Simulation summary

revPBE gives orthorhombic ZnPbSeTe (space group Fmmm, #69) a lowest optical phonon frequency at Γ (imaginary shown as negative) of -60.16 cm^-1.
PBE gives Rh2O3(II)-type In2O3 an energy relative to the Ia-3 phase of 49.34 meV atom⁻¹.
LDA gives trigonal Ge2Sc2S5 (space group P-3m1, #164) (at the lattice parameters of Ge2Ga2S5) a computed bandgap of 0.42 eV.
PBE gives monoclinic Ga4P3N (space group Cm, #8) a computed bandgap of 0.00 eV.
PET-OMAD-S (machine-learned potential) predicts that tetragonal ZnNaP (space group P4/nmm, #129) has a volume per atom of 18.4 Å3/atom.
LDA gives a two-dimensional structure of AlBN2 an electron affinity of 1.54 eV.
RPBE predicts that monoclinic GaB2Sb3 (space group Cc, #9) (remark: doubtful: it includes the strain energy of another functional's geometry) has a formation enthalpy of 0.28 eV per atom.
PBE gives hexagonal SnPtNd (space group P-62m, #189) a volume per atom of 23.3 Å3/atom.
GFN1-xTB (tight binding) predicts that rhombohedral ZrSSe (space group R3m, #160) (remark: doubtful: it relaxed to a cell whose proportions differ from the given one's by over 8%) has a volume per atom of 22.3 Å3/atom.
PBEsol gives orthorhombic ZnSb (space group Pbca, #61) (at the lattice parameters of ZnBi) a mean nearest-neighbour distance of 2.719 Å and a mean distance between the antimony site and the 5 closest atoms of 2.820 Å.
LDA gives a sheet of C (+2.4% biaxial strain in its plane) an E(ε) − E(0) of 37.08 meV atom⁻¹ and an average in-plane stress (tensile positive) of 8.817 N/m.
SevenNet-0 (machine-learned potential) predicts that orthorhombic AlGaNP (space group Pmm2, #25) has a Hill-averaged shear modulus GH of 35.95 GPa, a polycrystalline Young's modulus (Hill) of 94.74 GPa, a ν (Hill average) of 0.318, a Vickers hardness (empirical model) of 5.428 GPa, a longitudinal wave speed cL in a polycrystal of 5.998 km s⁻¹ and a transverse sound velocity vt of the polycrystalline aggregate of 3.100 km s⁻¹.